Simulation summary

Compound; System; Functional; Remark; Isotropic ⁶⁹Ga hyperfine coupling [MHz]; Principal ⁶⁹Ga hyperfine value (smallest in size) [MHz]; Principal ⁶⁹Ga hyperfine value (middle in size) [MHz]; Principal ⁶⁹Ga hyperfine value (largest in size) [MHz]
amorphous Ga2O3; "Ga atom (neighbours O at 1.93, 1.97 and 1.98 Å; nearest metal Ga at 2.84 Å; 1.6 Å from the defect) with the most spin in its sphere at an O vacancy (charge +1; the missing O was bonded to 3 Ga; nearest metals Ga at 1.6 Å, Ga at 2.8 Å, Ga at 2.9 Å, Ga at 3.2 Å and Ga at 3.3 Å)"; r²SCAN; "not checked against measurements; a learned potential made the glass; this method's Ga and In couplings were 30 to 70% too small in two measured radicals; the isotropic part lacks core polarization; this form is never the stable one in HSE06"; 5207; 5143; 5145; 5333
low-density a-InGaZnO4 model with ρ = 5.24 g·cm⁻³; "Ga atom (neighbours O at 1.82, 1.84, 1.87 and 1.88 Å; nearest metal Ga at 3.08 Å; 4.75 Å from the defect) at an O vacancy (charge +1; the missing O was bonded to 1 Ga and 2 Zn; nearest metals Ga at 1.9 Å, Zn at 2.3 Å, Zn at 2.3 Å, Zn at 3.1 Å and In at 3.7 Å)"; LAK on r2SCAN geometries; "not checked against measurements; a learned potential made the glass; the isotropic part lacks core polarization; this form is never the stable one in HSE06"; 107; 102; 102; 116
amorphous ternary oxide containing indium and gallium in a mole ratio of 1 to 2; "Ga atom (neighbours O at 1.82, 1.83 and 1.88 Å; nearest metal Ga at 3.03 Å; 1.87 Å from the defect) with the most spin in its sphere at an O vacancy (charge +1; the missing O was bonded to 2 In and 1 Ga; nearest metals Ga at 1.9 Å, In at 2.1 Å, In at 2.4 Å, Ga at 3.0 Å and Ga at 3.4 Å)"; LAK on r2SCAN geometries; "not checked against measurements; a learned potential made the glass; the isotropic part lacks core polarization; this form is never the stable one in HSE06"; 977; 922; 927; 1082
amorphous In-Ga-Zn-O (In:Ga:Zn = 1:3:2); "Ga atom (neighbours O at 1.82, 1.84 and 1.89 Å; nearest metal Ga at 2.88 Å; 1.65 Å from the defect) with the most spin in its sphere at an O vacancy (charge +1; the missing O was bonded to 1 In and 3 Ga; nearest metals Ga at 1.6 Å, Ga at 1.8 Å, Ga at 2.3 Å, In at 2.4 Å and Ga at 3.2 Å)"; HSE06 on r2SCAN geometries; "not checked against measurements; a learned potential made the glass; this method's Ga and In couplings were 30 to 70% too small in two measured radicals; the isotropic part lacks core polarization; this form is never the stable one in HSE06"; 679; 625; 633; 778